Na3LiSn2O6 in C2/m, no. 12 / r2SCAN+SOC / valence spin splitting: 0.00 meV / valence spin splitting coefficient α: 0.00 eV Å / conduction spin splitting: 0.00 meV / conduction spin splitting coefficient α: 0.00 eV Å
CsDy2CuS4 in Cmcm, no. 63 / DFT (r2SCAN) / electron mass (along a): 0.30 m_e / electron mass (along b): 1.1 m_e / electron mass (along c): 1.8 m_e